crystal	space group	experiment	method	formation energy per atom [eV/atom]
Ga4Cr2O9	P-3c1	-	r2SCAN meta-GGA	-2.2
ordered ZnSe0.8S0.2	P3m1	-	r2SCAN+rVV10	-0.8
Mn4Co3	I4/mmm	-	r2SCAN meta-GGA	-0.2
τ-Co20Al3B6	-	-	r2SCAN meta-GGA	-0.2
Ti2In2N	R-3m	-	r2SCAN meta-GGA	-0.9
YCu4Si2	P4_2/mnm	-	r2SCAN meta-GGA	-0.4
V4AlGeC2	P-6m2	-	r2SCAN meta-GGA	-0.6
NbTcBe4	F-43m	-	r2SCAN meta-GGA	-0.4
La5Pb3As	P6_3/mcm	-	r2SCAN meta-GGA	-1.1
Ta	R-3m	-	r2SCAN meta-GGA	0.1
SrZnSbF	P4/nmm	-	r2SCAN meta-GGA	-2.0
ZrS	P4/nmm	-	r2SCAN meta-GGA	-1.7
K2NiF4-type Ba2RuO4	I4/mmm	-	vdW-DF-cx	-2.2
Lu2Ir3Si5	Ibam	-	r2SCAN meta-GGA	-1.0
LaZnC	C2/m	-	r2SCAN meta-GGA	-0.3
BN	F-43m	formation enthalpy = -266.8 kJ/mol, or -1.383 eV/atom (cubic (c-BN), 298 K, fluorine combustion calorimetry)	r2SCAN meta-GGA	-1.3
Pt5ZnP	P4/mmm	-	r2SCAN meta-GGA	-0.5
IrCuAl2	Cmme	-	r2SCAN meta-GGA	-0.7
Sc4In2O9	P-3c1	-	HSE06 hybrid DFT	-3.0
Ti3TaC4	Cmmm	-	r2SCAN meta-GGA	-1.0
NiNb2O6	P4_2/mnm	-	r2SCAN+U	-2.6
Cu2PSe3	Imm2	-	r2SCAN meta-GGA	-0.1
NaBaCe2(CO3)4F	P6_3/mmc	-	r2SCAN+U	-2.6
Hf2Mn3Ni	P6_3/mmc	-	r2SCAN meta-GGA	-0.2